{"compound": "BaAgBiSe3", "space_group": "P21/m", "method": "PBEsol", "formation energy [eV/atom]": -0.89}
{"compound": "sodium thallium aluminum fluoride NaTl2AlF6", "space_group": "Fm-3m", "system": "point defect Zn_Tl, 1 in 8", "method": "DD-RSH-CAM", "remark": "doubtful", "theoretical widest gap near the Fermi level [eV]": 3.604}
{"compound": "Rh-Pt-Al compound RhPt4Al5", "space_group": "P4/m", "system": "(1 1 0) surface plane, 14.3 Å film", "method": "HSE06", "work function [eV]": 4.48}
{"compound": "Au-Cu-Sn compound AuCuSn3", "space_group": "P-1", "system": "neutral point defect Au_Cu, 30-atom cell", "method": "HSE06", "density of states within about 0.4 eV of the Fermi level [states/eV per atom]": 0.365}
{"compound": "Cr-Ru compound CrRu2", "space_group": "Pnma", "system": "(1 0 0) surface plane, 7.7 Å film", "method": "r2SCAN", "density of states within about 0.2 eV of the Fermi level [states/eV per atom]": 1.078}
{"compound": "Cu2HgSiSe4", "space_group": "Pmn21", "system": "Pd substituting for Cu, 1 in 8", "method": "HSE06", "theoretical widest gap near the Fermi level [eV]": 0.547, "theoretical gap between filled and empty levels [eV]": 0.000}
{"compound": "TlGeVCl6", "space_group": "P312", "system": "point defect Cd_Tl, 25% Cd", "method": "PBEsol", "lattice constant a [Å]": 6.558, "lattice constant c [Å]": 6.442, "change in volume per atom [%]": -3.882}
{"compound": "Ti2VCN2", "space_group": "I4mm", "system": "neutral point defect Vac_V, 30-atom cell", "method": "r2SCAN", "mean outward shift of the defect site's first shell of neighbours [Å]": 0.062, "largest shift of a host atom [Å]": 0.213}
{"compound": "In3AlGa2As3Sb3", "space_group": "P31m", "method": "r2SCAN", "transverse speed of sound in a polycrystal [km/s]": 2.400, "elastic Debye temperature [K]": 259.5}
{"compound": "tantalum nickel silicide TaNiSi", "space_group": "P-62m", "system": "(10-10) surface plane, 5.3 Å film", "method": "HISS", "remark": "doubtful: it includes the strain energy of another functional's geometry", "surface energy [J/m2]": 3.19}
{"compound": "ordered AlP0.2Sb0.8", "space_group": "Cm", "system": "point defect S_P, 1 in 5", "method": "r2SCAN", "substitution energy [eV]": 0.38}
{"compound": "tantalum tungsten nitride Ta2WN3", "space_group": "P-6m2", "system": "neutral point defect V_N (next to 6 Ta), 24-atom cell, from the pure elements", "method": "r2SCAN", "formation energy [eV]": 4.08}
{"compound": "Sc4SbTe3", "space_group": "I4/mmm", "method": "r²SCAN-L", "density of states within about 0.4 eV of the Fermi level [states/eV per atom]": 0.679}
{"compound": "SnGeBi2Te5", "space_group": "R3m", "system": "point defect Cu_Sn, 1 in 4", "method": "HSE06", "theoretical widest gap near the Fermi level [eV]": 0.477, "theoretical gap between filled and empty levels [eV]": 0.000}
{"compound": "Sr-Mg-Zn compound SrMgZn", "space_group": "P-6m2", "system": "(11-20) surface plane, 12.0 Å film", "method": "r²SCAN-L", "theoretical band gap [eV]": 0.00}
{"compound": "Sc9Bi3CN2", "space_group": "P-3m1", "method": "r2SCAN", "density [g/cm³]": 6.459, "mean distance to the nearest neighbour [Å]": 2.440, "lattice constant a [Å]": 6.381, "lattice constant c [Å]": 7.813, "mean distance from N to its 6 nearest neighbours [Å]": 2.250, "mean distance from C to its 6 nearest neighbours [Å]": 2.267}
{"compound": "Y6In2CO", "space_group": "Fm-3m", "system": "neutral point defect In_i, 30-atom cell, from the pure elements", "method": "r2SCAN", "formation energy [eV]": 3.74}
{"compound": "Sr2AgCuBiAs", "space_group": "Cm", "method": "GAM", "density of states within about 0.4 eV of the Fermi level [states/eV per atom]": 0.157}
{"compound": "rubidium potassium mercury phosphide Rb2K2HgP2", "space_group": "R-3m", "system": "point defect Ag_Hg, 1 in 4", "method": "PBEsol", "net spin moment of the cell [μB]": 1, "largest spin moment on one atom [μB]": 0.175}
{"compound": "Co-Ag compound CoAg", "space_group": "P-3m1", "method": "r2SCAN", "formation energy [eV/atom]": 0.26}
{"compound": "Ga2S3", "space_group": "Cm", "system": "Zn substituting for Ga (site 4 of 4), 1 in 12", "method": "LDA", "remark": "doubtful: it includes the strain energy of another functional's geometry", "substitution energy [eV]": 0.37}
{"compound": "Sc3TaNb2C6", "space_group": "C2/m", "system": "(010) surface, 14.3 Å film", "method": "vdW-DF2", "work function [eV]": 4.17}
{"compound": "Nb14WFe", "space_group": "P4/mmm", "system": "neutral Nb vacancy (site 1 of 5), 32-atom cell", "method": "r2SCAN", "mean outward shift of the defect site's first shell of neighbours [Å]": -0.119, "largest shift of a host atom [Å]": 0.119}
{"compound": "Sr-La-Rh compound SrLa2Rh9", "space_group": "R-3m", "system": "neutral point defect V_Rh (site 3 of 3), 36-atom cell", "method": "r2SCAN", "mean outward shift of the defect site's first shell of neighbours [Å]": -0.039, "largest shift of a host atom [Å]": 0.225}